Calculated properties

HSE06 on r2SCAN geometries predicts that an O atom (bonded to 2 Ga and 1 Zn; 3.73 Å from the defect) at interstitial H (charge +1; as a hydroxyl; nearest metals Zn at 2.6 Å, In at 2.6 Å, In at 2.8 Å, Zn at 2.8 Å and Ga at 3.0 Å) in amorphous In-Ga-Zn-O (In:Ga:Zn = 1:1:2) (remark: such values missed their lab check; a learned potential made the glass) has a quadrupole coupling C_Q of ¹⁷O of 5.25 MHz.
HSE06 ΔSCF on r2SCAN+rVV10 geometries predicts that a surface O atom (bonded to 3 Hf, and to Zr of the adsorbate; 1.1 Å below the adsorbate-free surface's top heavy atom) beside intact adsorbed Zr(NMe2)4 on hydroxylated m-HfO2(-111) with terminal and bridging OH coverages of 2.3 and 2.3 nm⁻² (adsorbed at a surface density of 0.76 × 10¹⁴ per cm²) (remark: its lab check passed, but had no case like this; at best metastable, as a reacted form is lower) has a core-level O 1s binding energy (from the vacuum level of the adsorbate-free surface, calibrated to one measured line) of 535.17 eV and a core-level O 1s binding-energy shift (relative to the substrate's own line) of -0.03 eV.
hybrid DFT (HSE06) gives wurtzite Al0.67Sc0.33N with Y on 16.7% of the cation sites (stress-free, one quasi-random Al24Sc16Y8N48 cell) (remark: the same calculation in r2SCAN+rVV10 missed its lab check) an optical permittivity perpendicular to c of 5.08 and an optical permittivity along c of 5.27.
hybrid DFT (HSE06) gives Re on Ga's site in InGaZnO4 [P2/m] (Ga and Zn ordered in rows, charge +3, spin 1/2, about Cs symmetry, nucleus: In with 6 O at 2.14 to 2.38 Å, 3.74 Å from the atom with the most spin) (remark: the isotropic part lacks core polarization) a principal ¹¹⁵In hyperfine value (smallest in size) of 15.6 MHz, a principal ¹¹⁵In hyperfine value (middle in size) of 16.2 MHz and a principal ¹¹⁵In hyperfine value (largest in size) of 27.9 MHz.
a mean-field microkinetic model on r2SCAN+rVV10//rev-vdW-DF2 (worse than guessing on published processes) predicts that thermal ALD of NiSi2 on Si-terminated NiSi2(111) from Ni(CO)4, then SiH4, then H2 (doses: 10 Pa for 2 s then 100 Pa for 10 s then 100 Pa for 10 s, with 5 s purges) (remark: this model missed its lab check; growth from the precursor alone may be false; the model has no sink for the precursor's carbon, so any that stays limits growth; saturation is unsure, as dense layers rebuild the surface; self-limited growth, off the film's composition, with solid SiO2 favoured; not yet steady) has a net Ni growth per cycle (200 °C) of 0.32 atoms/nm² and a net Si growth per cycle (200 °C) of 0.19 atoms/nm².
PBE0-D3(BJ)//ωB97X-D3(BJ) predicts that the gas-phase dissociative ionization e⁻ + SnH3(iPr) → SnH3 + iPr⁺ + 2 e⁻ (remark: not checked against measurements) has a thermochemical threshold energy at 0 K of 9.82 eV.
r2SCAN+rVV10 gives HfCl4 adsorbed on dried amorphous SiO2 with 1.4 × 10¹⁴ free OH/cm² and strained, exposed surface Si (supercell area of 1.45 nm²) (remark: one patch of a glass that a learned potential made; the slab has a lower form) a shortest distance from the molecule's Hf to the surface's O of 2.30 Å, a shortest distance from the molecule's Cl to the surface's H of 2.40 Å and a net Bader charge of the adsorbed molecule of -0.02 e.
harmonic transition-state theory on optB88-vdW//rev-vdW-DF2 predicts that the surface reaction Al(C2H5)3F(ads) + RuF4(ads) → Al(C2H5)2F(ads) + Ru(C2H5)F4(ads) on Al-terminated RuAl(100) (remark: the same calculation in rev-vdW-DF2 missed its lab check on barriers; the barrier may be too low, as DFT didn't follow the whole path) has a log10 of the forward rate constant in s⁻¹ (200 °C, per site at unit coverages) of -0.2, a log10 of the forward rate constant in s⁻¹ (300 °C, per site at unit coverages) of 2.2, a log10 of the forward rate constant in s⁻¹ (400 °C, per site at unit coverages) of 3.8 and a log10 of the backward rate constant in s⁻¹ (300 °C, per site at unit coverages) of 2.7.
ωB97M-V//ωB97X-D3(BJ) predicts that the gas-phase dissociative ionization e⁻ + AlBr2 → AlBr + Br⁺ + 2 e⁻ (remark: not checked against measurements) has a thermochemical threshold energy at 0 K of 13.84 eV.
DFT (r2SCAN) predicts that the Ni adatom on Ni-terminated δ-Ni2Si(100) (ideal cut, lowest-energy termination) (remark: not checked against measurements) has a Vineyard attempt frequency (along [010]) of 9.7 THz and a magnitude of the saddle's imaginary frequency (along [010]) of 1.7 THz.
CCSD(T)//ωB97X-D3(BJ) predicts that the gas-phase dissociative electron attachment e⁻ + BCl(NEtMe) → BCl + NEtMe⁻ (remark: not checked against measurements) has a thermochemical threshold energy at 0 K of 2.92 eV.
hybrid DFT (HSE06) predicts that an interstitial O2 molecule in amorphous In-Ga-Zn oxide (In:Ga:Zn = 3:2:1) (in the configuration beside a void that for defect charge 0 is triplet-state O2, one oxygen atom having a 2.50 Å bond to indium and the other no bond to a metal) (remark: a learned potential made the glass; not checked against measurements, and a related check on crystals missed; one site in one model) has an effective correlation energy U of 0.67 eV.